rev-vdW-DF2 run on monoclinic Sb2O3 (space group No. 11), at 6 GPa (remark: doubtful) finished: hole mass (harmonic mean over directions) = 2.189 m_e
SevenNet-l3i5 (machine-learned potential) run on trigonal Sc2O (space group No. 164) finished: shear modulus (Hill average) = 64.28 GPa, Young's modulus (Hill average) = 160.2 GPa, elastic constant C11 = 206.5 GPa, elastic constant C12 = 76.47 GPa, elastic constant C13 = 48.38 GPa, elastic constant C33 = 191.1 GPa
MACE-MPA-0 (machine-learned potential) run on LiRuO3 (space group R3c) finished: formation energy = -1.41 eV/atom
GGA-PBEsol run on orthorhombic W2AlPt (space group No. 47) finished: density of states within about 0.2 eV of the Fermi level = 0.510 states/eV per atom, mean Fermi velocity = 3.552 10⁵ m/s
G0W0+BSE run on Ca2HfGeO6 (space group I4/m) finished: binding energy of the lowest direct exciton = 0.525 eV, reflectance at 589 nm = 10.66 %, refractive index at 589 nm = 1.970
r²SCAN run on cubic Ra2LaOsO6 (space group No. 225), +3% biaxial strain in the (001) plane finished: net magnetic moment = 0.30 μB/atom
GGA-PBEsol run on MgZn5S3Te3 (space group P3m1), +0.75% uniaxial strain along [11-20] finished: volume = 24.1 Å³/atom
r²SCAN run on tetragonal Mg2CdZn2Se5 (space group No. 119), +3.6% uniaxial strain along [100], other dimensions held finished: mean electron effective mass = 0.15 m_e
PBEsol+DMFT run on tetragonal NaLi2MoO4 (space group No. 121) finished: largest lasting moment of a d shell in the paramagnet = 0.820 μB, largest instantaneous moment of a d shell = 1.632 μB
PBEsol+DMFT run on Heusler FeCo2Ge (space group Fm-3m), -3% biaxial strain in the (110) plane finished: largest lasting moment of a d shell in the paramagnet = 2.510 μB, largest instantaneous moment of a d shell = 2.714 μB
PET-OMat-S (machine-learned potential) run on Cr2AlN (space group P63/mmc) finished: bulk modulus = 117 GPa
HSEsol run on orthorhombic Pd2Rh2Cu (space group No. 63) finished: computed band gap = 0.00 eV
MACE-MPA-0 (machine-learned potential) run on orthorhombic Ru2PtAl3 (space group No. 65) finished: volume = 13.7 Å³/atom
PET-OMAD-S (machine-learned potential) run on Ga7P6Sb (space group Cm) finished: shear modulus (Hill average) = 40.82 GPa, Young's modulus (Hill average) = 103.3 GPa, Poisson's ratio (Hill average) = 0.265, Vickers hardness (empirical estimate) = 6.163 GPa, longitudinal speed of sound in a polycrystal = 5.341 km/s, transverse speed of sound in a polycrystal = 3.020 km/s
PBEsol+DMFT run on Ti3Co3NiPtAl2 (space group Cm), -3.6% uniaxial strain along [010] finished: largest lasting moment of a d shell in the paramagnet = 0.597 μB, largest instantaneous moment of a d shell = 1.603 μB, mass enhancement of the quasiparticles = 1.576
HSE run on tetragonal Ir2CoPt (space group No. 99), spins parallel finished: density of states within about 0.4 eV of the Fermi level = 0.569 states/eV per atom, spin polarisation near the Fermi level = -14.02 %, largest spin moment on one atom = 2.291 μB